| Compound | Space group | System | Functional | Remark | Result |
|---|---|---|---|---|---|
| Pt5SiAs | P4/mmm | in the unit cell of Ni5SiAs | r2SCAN | - | lowest optical phonon at the zone centre (negative if imaginary) 107.2 cm⁻¹ |
| Hg4STe3 | R3m | in the unit cell of Cd4STe3 | PBEsol | - | lowest optical phonon at the zone centre (negative if imaginary) 15.33 cm⁻¹ |
| Y2Pt3Cu | R-3m | - | MACE-MPA-0 (machine-learned potential) | - | lowest optical phonon at the zone centre (negative if imaginary) 47.52 cm⁻¹ |
| MgCdZnS3 | P1 | in the unit cell of MgCdZnSe3 | r2SCAN | - | lowest optical phonon at the zone centre (negative if imaginary) 60.40 cm⁻¹; mean electronic relative permittivity 4.869; long-wavelength refractive index (mean over directions) 2.207 |
| Zr4CN | Cmmm | -2% isotropic strain within the (010) plane | PET-OMAD-S (machine-learned potential) | - | lowest optical phonon at the zone centre (negative if imaginary) -120.5 cm⁻¹ |
| TaMoSe2Te2 | P3m1 | +1.6% isotropic strain within the (0001) plane | rVV10 | - | lowest optical phonon at the zone centre (negative if imaginary) 18.34 cm⁻¹ |
| YCu3Sb2 | P-3m1 | - | r2SCAN | doubtful | lowest optical phonon at the zone centre (negative if imaginary) 44.24 cm⁻¹ |
| NiTi | P21/m | +1.2% shear deformation between [100] and [010] | MEAM (force field) | doubtful: it relaxed to a cell whose proportions differ from the given one's by over 8% | lowest optical phonon at the zone centre (negative if imaginary) 195.7 cm⁻¹ |